First-principles data

the Nb + Ru system (two neutral atoms in free space) (state: lowest found, energy reference: free atoms) was studied in scalar-relativistic Hartree-Fock (remark: not checked against measurements), where its interaction energy at a separation of 1.3 Å equals 39.05 eV, its interaction energy at a separation of 1.4 Å equals 23.06 eV, its interaction energy at a separation of 1.5 Å equals 13.38 eV, its interaction energy at a separation of 1.6 Å equals 7.896 eV, its interaction energy at a separation of 1.8 Å equals 3.002 eV and its interaction energy at a separation of 2 Å equals 1.208 eV.
the Ne + Fe system (two neutral atoms in free space) (state: lowest found, energy reference: free atoms) was studied in scalar-relativistic CCSD(T) (remark: not checked against measurements), where its interaction energy at a separation of 2.8 Å equals 0.127 eV.
Within scalar-relativistic r2SCAN, the P + Fe system (two neutral atoms in free space) (state: lowest found, energy reference: free atoms) (remark: not checked against measurements) is found to have an interaction energy at a separation of 1.8 Å of -1.874 eV and an interaction energy at a separation of 2 Å of -2.569 eV.
an isolated pair of neutral Na and Rh atoms (lowest electronic state found, relative to the separate atoms) was studied in scalar-relativistic PBE0 (remark: not checked against measurements), where its interaction energy at a separation of 1.1 Å equals 51.12 eV, its interaction energy at a separation of 1.2 Å equals 32.10 eV, its interaction energy at a separation of 1.3 Å equals 20.22 eV, its interaction energy at a separation of 1.4 Å equals 12.88 eV, its interaction energy at a separation of 1.5 Å equals 8.398 eV and its interaction energy at a separation of 1.6 Å equals 5.552 eV.
Within scalar-relativistic PBE0, the Li + Cs system (two neutral atoms in free space) (state: lowest found, energy reference: free atoms) (remark: not checked against measurements) is found to have an interaction energy at a separation of 0.8 Å of 100.4 eV, an interaction energy at a separation of 0.9 Å of 68.69 eV, an interaction energy at a separation of 1 Å of 48.66 eV, an interaction energy at a separation of 1.1 Å of 35.07 eV, an interaction energy at a separation of 1.2 Å of 25.43 eV and an interaction energy at a separation of 1.3 Å of 18.45 eV.
Within scalar-relativistic PBE0, the Sc + Tc system (two neutral atoms in free space) (state: lowest found, energy reference: free atoms) (remark: not checked against measurements) is found to have an interaction energy at a separation of 1.2 Å of 35.78 eV, an interaction energy at a separation of 1.3 Å of 19.77 eV, an interaction energy at a separation of 1.4 Å of 9.901 eV, an interaction energy at a separation of 1.5 Å of 4.081 eV, an interaction energy at a separation of 1.6 Å of 0.927 eV and an interaction energy at a separation of 1.8 Å of -1.869 eV.
Within scalar-relativistic MP2, an isolated pair of neutral Xe and Au atoms (lowest electronic state found, relative to the separate atoms) (remark: not checked against measurements) is found to have an interaction energy at a separation of 0.45 Å of 6315.3 eV, an interaction energy at a separation of 0.5 Å of 4581.3 eV, an interaction energy at a separation of 0.6 Å of 2574.5 eV, an interaction energy at a separation of 0.7 Å of 1494.6 eV, an interaction energy at a separation of 1 Å of 361.0 eV and an interaction energy at a separation of 1.1 Å of 230.2 eV.
Within scalar-relativistic ωB97M-V, the W + Hg system (two neutral atoms in free space) (state: lowest found, energy reference: free atoms) (remark: not checked against measurements) is found to have an interaction energy at a separation of 1 Å of 328.2 eV and an interaction energy at a separation of 1.1 Å of 206.9 eV.
the Mn + Hg system (two neutral atoms in free space) (state: lowest found, energy reference: free atoms) was studied in scalar-relativistic LDA (remark: not checked against measurements), where its interaction energy at a separation of 2.2 Å equals 0.634 eV, its interaction energy at a separation of 2.4 Å equals -0.043 eV, its interaction energy at a separation of 2.6 Å equals -0.292 eV and its interaction energy at a separation of 2.8 Å equals -0.355 eV.
Within scalar-relativistic MP2, the Co + Lu system (two neutral atoms in free space) (state: lowest found, energy reference: free atoms) (remark: not checked against measurements; less sure, as one determinant describes the pair poorly; far from CCSD(T), as second order isn't enough) is found to have an interaction energy at a separation of 1.2 Å of 36.67 eV, an interaction energy at a separation of 1.3 Å of 18.42 eV, an interaction energy at a separation of 1.4 Å of 7.389 eV and an interaction energy at a separation of 1.5 Å of 1.132 eV.
Within scalar-relativistic MP2, the H + W system (two neutral atoms in free space) (state: lowest found, energy reference: free atoms) (remark: not checked against measurements; lacks spin-orbit coupling, which matters here; less sure, as one determinant describes the pair poorly) is found to have an interaction energy at a separation of 0.45 Å of 175.6 eV.
Within scalar-relativistic Hartree-Fock, the Mg + Ar system (two neutral atoms in free space) (state: lowest found, energy reference: free atoms) (remark: not checked against measurements) is found to have an interaction energy at a separation of 2.6 Å of 0.747 eV, an interaction energy at a separation of 2.8 Å of 0.519 eV, an interaction energy at a separation of 3 Å of 0.357 eV, an interaction energy at a separation of 3.25 Å of 0.220 eV, an interaction energy at a separation of 3.5 Å of 0.132 eV and an interaction energy at a separation of 3.75 Å of 0.078 eV.
Within scalar-relativistic PBE0, the Y + Rh system (two neutral atoms in free space) (state: lowest found, energy reference: free atoms) (remark: not checked against measurements) is found to have an interaction energy at a separation of 0.7 Å of 860.0 eV, an interaction energy at a separation of 0.8 Å of 517.6 eV, an interaction energy at a separation of 0.9 Å of 307.0 eV, an interaction energy at a separation of 1 Å of 182.5 eV, an interaction energy at a separation of 1.1 Å of 109.1 eV and an interaction energy at a separation of 1.2 Å of 64.95 eV.
the K + Ni system (two neutral atoms in free space) (state: lowest found, energy reference: free atoms) was studied in scalar-relativistic ωB97M-V (remark: not checked against measurements), where its interaction energy at a separation of 0.5 Å equals 1014.1 eV, its interaction energy at a separation of 0.6 Å equals 540.3 eV, its interaction energy at a separation of 0.7 Å equals 294.4 eV, its interaction energy at a separation of 0.8 Å equals 169.7 eV, its interaction energy at a separation of 0.9 Å equals 102.9 eV and its interaction energy at a separation of 1 Å equals 64.38 eV.
the C + Al system (two neutral atoms in free space) (state: lowest found, energy reference: free atoms) was studied in scalar-relativistic CCSD(T) (remark: not checked against measurements), where its interaction energy at a separation of 0.7 Å equals 81.87 eV, its interaction energy at a separation of 0.8 Å equals 53.12 eV, its interaction energy at a separation of 0.9 Å equals 35.49 eV, its interaction energy at a separation of 1 Å equals 23.55 eV, its interaction energy at a separation of 1.1 Å equals 15.08 eV and its interaction energy at a separation of 1.2 Å equals 9.179 eV.
Within scalar-relativistic Hartree-Fock, an isolated pair of neutral Mo and Ag atoms (lowest electronic state found, relative to the separate atoms) (remark: not checked against measurements) is found to have an interaction energy at a separation of 2.2 Å of 1.946 eV and an interaction energy at a separation of 2.4 Å of 0.699 eV.
Within scalar-relativistic Hartree-Fock, the K + Lu system (two neutral atoms in free space) (state: lowest found, energy reference: free atoms) (remark: not checked against measurements) is found to have an interaction energy at a separation of 2.2 Å of 3.653 eV, an interaction energy at a separation of 2.4 Å of 2.150 eV, an interaction energy at a separation of 2.6 Å of 1.242 eV, an interaction energy at a separation of 2.8 Å of 0.672 eV, an interaction energy at a separation of 3 Å of 0.322 eV and an interaction energy at a separation of 3.25 Å of 0.100 eV.
the Mn + Ru system (two neutral atoms in free space) (state: lowest found, energy reference: free atoms) was studied in scalar-relativistic r2SCAN (remark: not checked against measurements), where its interaction energy at a separation of 1.2 Å equals 33.37 eV, its interaction energy at a separation of 1.3 Å equals 18.29 eV, its interaction energy at a separation of 1.4 Å equals 9.524 eV, its interaction energy at a separation of 1.5 Å equals 4.535 eV, its interaction energy at a separation of 1.6 Å equals 1.701 eV and its interaction energy at a separation of 1.8 Å equals -0.531 eV.
the Ba + Pt system (two neutral atoms in free space) (state: lowest found, energy reference: free atoms) was studied in scalar-relativistic ωB97M-V (remark: not checked against measurements), where its interaction energy at a separation of 0.9 Å equals 547.3 eV, its interaction energy at a separation of 1 Å equals 340.0 eV and its interaction energy at a separation of 1.1 Å equals 211.8 eV.
Within scalar-relativistic CCSD(T), the B + Pd system (two neutral atoms in free space) (state: lowest found, energy reference: free atoms) (remark: not checked against measurements; less sure, as one determinant describes the pair poorly) is found to have an interaction energy at a separation of 0.7 Å of 164.7 eV.
the Te + Lu system (two neutral atoms in free space) (state: lowest found, energy reference: free atoms) was studied in scalar-relativistic LDA (remark: not checked against measurements), where its interaction energy at a separation of 0.4 Å equals 8102.2 eV, its interaction energy at a separation of 0.45 Å equals 5564.1 eV, its interaction energy at a separation of 0.5 Å equals 3939.4 eV, its interaction energy at a separation of 0.6 Å equals 2130.8 eV, its interaction energy at a separation of 0.7 Å equals 1214.6 eV and its interaction energy at a separation of 0.8 Å equals 713.3 eV.
Within scalar-relativistic CCSD(T), an isolated pair of neutral H and Cs atoms (lowest electronic state found, relative to the separate atoms) (remark: not checked against measurements) is found to have an interaction energy at a separation of 1.3 Å of 5.353 eV, an interaction energy at a separation of 1.4 Å of 3.445 eV, an interaction energy at a separation of 1.5 Å of 2.030 eV, an interaction energy at a separation of 1.6 Å of 0.963 eV, an interaction energy at a separation of 1.8 Å of -0.462 eV and an interaction energy at a separation of 2 Å of -1.262 eV.
an isolated pair of neutral Ta and Pt atoms (lowest electronic state found, relative to the separate atoms) was studied in scalar-relativistic Hartree-Fock (remark: not checked against measurements), where its interaction energy at a separation of 0.45 Å equals 7514.8 eV, its interaction energy at a separation of 0.5 Å equals 5286.7 eV, its interaction energy at a separation of 0.6 Å equals 2665.7 eV, its interaction energy at a separation of 0.7 Å equals 1453.5 eV, its interaction energy at a separation of 0.8 Å equals 828.3 eV and its interaction energy at a separation of 0.9 Å equals 485.7 eV.
Within scalar-relativistic Hartree-Fock, the Mn + Nb system (two neutral atoms in free space) (state: lowest found, energy reference: free atoms) (remark: not checked against measurements) is found to have an interaction energy at a separation of 0.6 Å of 950.1 eV, an interaction energy at a separation of 0.7 Å of 533.3 eV, an interaction energy at a separation of 0.8 Å of 296.6 eV, an interaction energy at a separation of 0.9 Å of 171.0 eV, an interaction energy at a separation of 1 Å of 102.2 eV and an interaction energy at a separation of 1.1 Å of 63.12 eV.
Within scalar-relativistic Hartree-Fock, the Nb + Ag system (two neutral atoms in free space) (state: lowest found, energy reference: free atoms) (remark: not checked against measurements) is found to have an interaction energy at a separation of 2.2 Å of 1.931 eV and an interaction energy at a separation of 2.4 Å of 0.676 eV.
Within scalar-relativistic r2SCAN, a pair of neutral Pd atoms in vacuum (state: lowest found, energy reference: free atoms) (remark: not checked against measurements) is found to have an interaction energy at a separation of 2.4 Å of -1.502 eV.
the B + P system (two neutral atoms in free space) (state: lowest found, energy reference: free atoms) was studied in scalar-relativistic Hartree-Fock (remark: not checked against measurements), where its interaction energy at a separation of 1.3 Å equals 3.966 eV, its interaction energy at a separation of 1.4 Å equals 0.976 eV and its interaction energy at a separation of 1.5 Å equals -0.722 eV.
Within scalar-relativistic CCSD(T), the H + Te system (two neutral atoms in free space) (state: lowest found, energy reference: free atoms) (remark: not checked against measurements) is found to have an interaction energy at a separation of 0.6 Å of 73.04 eV, an interaction energy at a separation of 0.7 Å of 44.68 eV, an interaction energy at a separation of 0.8 Å of 27.13 eV, an interaction energy at a separation of 0.9 Å of 15.81 eV, an interaction energy at a separation of 1 Å of 8.457 eV and an interaction energy at a separation of 1.1 Å of 3.727 eV.
Within scalar-relativistic ωB97M-V, an isolated pair of neutral Li and Re atoms (lowest electronic state found, relative to the separate atoms) (remark: not checked against measurements; lacks spin-orbit coupling, which matters here) is found to have an interaction energy at a separation of 2.2 Å of -0.161 eV.
the Ar + Zr system (two neutral atoms in free space) (state: lowest found, energy reference: free atoms) was studied in scalar-relativistic LDA (remark: not checked against measurements), where its interaction energy at a separation of 2 Å equals 2.045 eV, its interaction energy at a separation of 2.2 Å equals 0.675 eV, its interaction energy at a separation of 2.4 Å equals 0.131 eV, its interaction energy at a separation of 2.6 Å equals -0.068 eV, its interaction energy at a separation of 2.8 Å equals -0.111 eV and its interaction energy at a separation of 3 Å equals -0.098 eV.
Within scalar-relativistic r2SCAN, an isolated pair of neutral Ni and Pt atoms (lowest electronic state found, relative to the separate atoms) (remark: not checked against measurements; lacks spin-orbit coupling, which matters here) is found to have an interaction energy at a separation of 1 Å of 153.6 eV, an interaction energy at a separation of 1.1 Å of 93.80 eV, an interaction energy at a separation of 1.2 Å of 57.19 eV, an interaction energy at a separation of 1.3 Å of 34.42 eV, an interaction energy at a separation of 1.4 Å of 20.08 eV and an interaction energy at a separation of 1.5 Å of 10.96 eV.
Within scalar-relativistic ωB97M-V, the Na + Co system (two neutral atoms in free space) (state: lowest found, energy reference: free atoms) (remark: not checked against measurements) is found to have an interaction energy at a separation of 1.6 Å of 3.316 eV, an interaction energy at a separation of 1.8 Å of 1.153 eV, an interaction energy at a separation of 2 Å of 0.033 eV and an interaction energy at a separation of 2.2 Å of -0.553 eV.